Compound; Symmetry; System; Functional; Remark; Result
Ag3InTiSe4; P-43m; -; HSE06 hybrid DFT; -; average electron effective mass 1.53 mₑ
NbCoAl5; P4/mmm; -; TM; -; electronic density of states near the Fermi level (within about 0.4 eV) 0.492 states/eV per atom
hexagonal KLiS; #194; -; OFR2; -; calculated minimum direct energy gap 2.888 eV
monoclinic Ga2Si2O7; #12; neutral H_i, 33 atoms per supercell, pure elements as reference; r2SCAN meta-GGA; -; E_f 2.0 eV
tetragonal Ti2TaNbN4; #139; C_N (next to 1 Nb, 1 Ta and 4 Ti), 1-in-20 replacement; HSE06 hybrid DFT; -; electronic density of states near the Fermi level (within about 0.4 eV) 0.315 states/eV per atom
monoclinic FePd2Ni6(100) slab; #12; 10.2-Å-thick slab; MS-PBEl; doubtful: it includes the strain energy of another functional's geometry; surface energy 2.5 J m-2
orthorhombic Sr2Ag3ZnAl4; #21; In_Ag (4-fold site), 1-in-9 replacement; r2SCAN+SOC; -; electronic density of states near the Fermi level (within about 0.4 eV) 0.421 states/eV per atom
rhombohedral SnZnSSe; #160; -; rSCAN; -; mh* (harmonic average over directions) 0.419 mₑ
SrMg5In2; Immm; Sn substituting for In, 1 in 6; r2SCAN meta-GGA; -; "lattice parameter along the a axis 4.552 Å; unit-cell parameter b 8.526 Å; c 10.97 Å; average distance from the dopant site to its 7 nearest neighbors 2.964 Å; relative variation of the volume per atom -0.272 %"
trigonal In2Bi2Te5; #164; Sn_In, 1-in-8 replacement; r2SCAN+rVV10; doubtful: it includes the strain energy of another functional's geometry; substitution energy E_sub 0.1 eV
TaMo10; C2/m; -; DFT (PBEsol); -; "electronic density of states near the Fermi level (within about 0.4 eV) 0.594 states/eV per atom; G_VRH 125.8 GPa; VRH Young's modulus 327.7 GPa; VRH Poisson's ratio 0.302; polycrystalline longitudinal sound velocity 6.320 km/s; aggregate shear-wave velocity VS 3.367 km/s"
WMoSeTe3; -; neutral Mo-on-W antisite in a sheet, 36-atom cell; HSE06 hybrid DFT; -; "calculated widest DOS gap near the Fermi level EF 1.564 eV; calculated electronic gap between occupied and empty levels 1.564 eV"
orthorhombic Ti3SiO(110) slab; #63; 6.0-Å-thick slab; HSE06 hybrid DFT; -; electronic density of states near the Fermi level (within about 0.2 eV) 0.506 states/eV per atom
monoclinic InAl3P3As; #5; neutral V_Al (next to 1 As and 3 P), 48 atoms per supercell, pure elements as reference; HSE06 hybrid DFT; doubtful: it includes the strain energy of another functional's geometry; E_f 4.0 eV
hexagonal Sc2PBi; #194; -; HSE12s; -; electronic density of states near the Fermi level (within about 0.4 eV) 0.281 states/eV per atom
Au8Ge; I4/mmm; neutral Ge-on-Au antisite (next to 11 Au and 1 Ge), 27-atom cell; HISS; -; electronic density of states near the Fermi level (within about 0.4 eV) 0.264 states/eV per atom